Computed values

Na2H11PO8 (Pmn21, orthorhombic), +3% uniaxial strain along [100], other dimensions held by r²SCAN+D3(BJ) → average nearest-neighbor distance 1.218 Å, distance from hydrogen to the closest atom in its first coordination shell 0.976 Å, largest H–ligand distance in the first coordination shell 1.412 Å
Na2SrBe2F8 (R-3m, rhombohedral), +1.2% shear strain between [11-20] and [1-100] by HSE06 → average nearest-neighbor distance 1.751 Å, distance from sodium to the closest atom in its first coordination shell 2.366 Å, largest Na–ligand distance in the first coordination shell 3.039 Å
ZrHfSe2Te2 (P2/m, monoclinic), +3% uniaxial strain along [100], other dimensions held by r²SCAN+rVV10 → average nearest-neighbor distance 2.747 Å, distance from zirconium to the closest atom in its first coordination shell 2.703 Å, largest Zr–ligand distance in the first coordination shell 2.904 Å
BaLi4Sb2 (C2/m, monoclinic), on the lattice of BaIn4Sb2 by PBEsol → average nearest-neighbor distance 2.756 Å, avg. 1NN shell distance (Li site) 3.079 Å